HISS predicts that a near-interface C dangling bond (3 × Si back bonds) with SH added, SiO₂ on polar 4H-SiC faces (1.0 Å from the SiO₂/4H-SiC(000-1) C-face interface (interface 2), on the 4H-SiC side) (remark: one site in one model; the site was built around H, so may be tight; a lower structure may be missing; a nearby site is lower; a lower state of another sort isn't counted; its depth differs with its charge; not checked against measurements) has a binding energy (positive if bound) relative to a free SH radical (charge +1 before and after) of 1.46 eV and a binding energy (positive if bound) relative to a free SH radical (Fermi level at the VBM of 4H-SiC) of 1.30 eV.